Calculated properties

r²SCAN gives tetragonal HoZnBiO (P4/nmm) a formation enthalpy of -1.7 eV atom⁻¹.

r²SCAN gives rhombohedral NaHfS2 (R-3m) a formation enthalpy of -1.7 eV atom⁻¹.

r2SCAN+rVV10 gives Li4CdN2 (R3m) a formation enthalpy of -0.3 eV atom⁻¹.

r2SCAN+rVV10 gives orthorhombic TlCa2SbTe4 (Cmmm) a formation enthalpy of -1.1 eV atom⁻¹.